SiH3 adsorbed on Ru(10-11) / rev-vdW-DF2 (remark: some starts fell apart, so it may be short-lived) / q_Bader(ads): 0.16 e / Δφ on adsorption at 0.93 nm² per adsorbate: -0.22 eV / highest-frequency harmonic mode of the adsorbate: 2145 cm-1
reaction Ni(iPr-dad)2* → Ni(CH3CH(CH3)NCHCHNC(CH3)CH3)(iPr-dad)* + H* on Ni/Si-terminated NiSi(111), iPr-dad: 1,4-diisopropyl-1,4-diazabutadiene / optB88-vdW//rev-vdW-DF2 (remark: the same calculation in rev-vdW-DF2 missed its lab check) / E_a from the adsorbed reactant: 0.53 eV / transition-state level on the energy profile, with the gas-phase reactant as zero: -1.52 eV
ScPtZn (Cmcm, #63), r2SCAN-optimized geometry with lattice parameters a < c < b / DFT (PBEsol) / average Fermi velocity: 6.31 ×10⁵ m/s
clean (111) facet of Cu, reaction C6H6N* + H2 → aniline + H* at a full inhibitor layer of aniline (bound by aniline → C6H6N* + ½ H2; 5.4 per nm²), surface cell area 1.48 nm², p = 10 Pa / transition-state theory on rev-vdW-DF2//r²SCAN+rVV10 (remark: r2SCAN+rVV10 missed its lab check on layers' densities and losses) / Arrhenius activation energy for product desorption into the gas phase at 250 °C: 0.58 eV / log10 k_des (k_des in s⁻¹) for the gaseous product at 250 °C: 12.9
β-Si3N4 (P63/m), N on Si's site, in its lowest form at each charge / DD-r²SCAN (remark: not checked against measurements) / lowest diagonal component of the elastic dipole tensor in its principal axes, for charge state +1 and a Fermi level at the valence band edge (positive if it swells the crystal): -19.9 eV / elastic dipole tensor, middle principal component, q = +1, E_F at VBM, positive if the defect expands the lattice: -19.7 eV / highest principal component of the elastic dipole tensor, P_max (charge state +1, Fermi level at the valence band maximum, positive for expansion of the host): -16.4 eV
gas-phase reaction P(NEtMe)3 + NH3 → P(NH2)(NEtMe)2 + HNEtMe / CCSD(T)//PBE0-D3(BJ) (remark: not checked against measurements) / reaction enthalpy change, ΔH_rxn (298 K): 10.1 kJ mol⁻¹
OH-terminated α-cristobalite SiO₂(101) with 4.9 single Si-OH groups per nm², band of the skeletal bend at N bonded to two C and Hf (mixed with the Hf-N stretch of N bonded to two C and Hf; rock of CH3 bonded to N; one mode per cell) at the reacting site before the step O-Hf(C5H5)(NMe2)2* → O-HfH(C5H5)(NMe2)* + MeN=CH2 (earlier: HfCp(NMe2)3 binds at O-H and loses NMe2 as HNMe2), computational cell 1.6 nm² in area / r²SCAN+rVV10 (remark: such values missed their lab check in r2SCAN+rVV10) / harmonic vibrational wavenumber ν̃: 498 cm-1 / vibrational wavenumber in the harmonic approximation with hydrogen exchanged for deuterium: 438 cm-1
a-InGaZnO₄, Ga atom (bonded to 5 O; 3.82 Å from the defect) at interstitial H (charge -1; as H on metal; nearest metals Ga at 1.7 Å, Zn at 1.8 Å, Ga at 2.9 Å, Zn at 2.9 Å and Ga at 3.2 Å) / r2SCAN meta-GGA (remark: such values missed their lab check; a learned potential made the glass; usually not the lowest form at this charge) / C_Q(⁷¹Ga): 26.7 MHz / asymmetry parameter η of the electric field gradient tensor: 0.10
a 4-atom Ti cluster on monolayer WS2, lowest form found, unreacted with the surface / HSE06+D3(BJ)//r²SCAN+rVV10 (remark: the same calculation in r2SCAN+rVV10 missed its lab check; rests on an intact structure that is metastable against reacting with the surface) / energy required to break up into separate 2- and 2-atom clusters on the surface: 2.31 eV
interstitial N at the coincidence interface of tetragonal MoSi2(110) with N-terminated wurtzite AlN(000-1), energetically preferred site, 0.71 nm² of interface per solute atom, 4:9 surface cells matched at 0.1°, mismatch strain of -2.8% and -3.1% taken up by AlN / r2SCAN meta-GGA (remark: an idealized interface, with no sites tried inside the AlN) / shortest N-Si distance from the solute: 1.75 angstrom / shortest N-Mo distance from the solute: 2.24 angstrom / QTAIM charge of the N solute: -2.30 e / Voronoi atomic volume of segregated N: 11.8 Å3
(111) face of silicon with F at a coverage of 2.6 nm⁻² substituting for H in an original termination of one H per outermost atom, recoil ejection of SiF from the surface, SiF with 3 Si-Si bonds to the surface given a translational kick straight out along the normal, its Si starting 1.62 Å under the highest atom, in a 1.15 nm² cell at 0 K / r²SCAN molecular dynamics (remark: this method missed its lab check on differences between elements' cohesive energies; the threshold for a recoil of one of its atoms alone could be quite different) / E_th for recoil ejection: 7.48 eV / threshold recoil energy / frozen-atom removal energy: 1.19
CO₂* on Al/Ir-terminated IrAl(110) / rev-vdW-DF2 / ΔZPVE on adsorption: 0.02 eV / q_Bader(ads): -1.36 e / Δφ on adsorption at 1.02 nm² per adsorbate: 0.40 eV / highest-frequency harmonic mode of the adsorbate: 1297 cm-1
clean C54-TiSi₂(001), N atom (bonded to 2 C and Si) of intact adsorbed SiMe2(NMe2)2, areal coverage of 0.64 per square nanometer / r²SCAN ΔSCF on r²SCAN+rVV10 geometries (remark: not checked against measurements; the thin slab distorts; the surface is metastable, as it has a lower form) / initial-state part of the N 1s shift (relative to N bonded to 2 C and Si in gaseous SiMe2(NMe2)2, after adding the adsorbate-free surface's work function): 1.48 eV
a shorted capacitor of polar (Pca21) Hf0.5Zr0.5O2 (001) between RuAl(110) electrodes, 8 cation planes thick, ordered alloy, CsCl-type RuAl strained to fit the film, abrupt single-domain model, polarization counted from cubic fluorite, polarized from bottom to top, with one O moved from the film's outermost layer into the electrode at the top interface, one per 79 Å², neutral cell, planes counted from the interface that the polarization points away from / r²SCAN+rVV10 (remark: not checked against measurements) / Bader charge averaged over the cations in cation plane 7: 2.66 e / Bader charge averaged over the cations in cation plane 8: 2.28 e
the gas-phase dissociation ReCl4 → ReCl3 + Cl / r²SCAN-D4//ωB97X-D3(BJ) (remark: not checked against measurements) / D_0: 3.46 eV
amorphous Al₂O₃ with a surface OH density of 7.2 nm⁻², C atom (in CH3; bonded to 3 H, and to Al of the surface) of reacted InMe3 (split into C2H6In (on O) and CH3 (on Al)), areal coverage of 0.90 per square nanometer / HSE06 ΔSCF on r²SCAN+rVV10 geometries (remark: not checked against measurements; one small patch, and a learned potential made the glass; the surface is metastable, as it has a lower form; other products may be lower) / chemical shift ΔE_b of the C 1s core level relative to C with 3 H and one In as bonded neighbours in an isolated In(CH3)3 molecule: -1.48 eV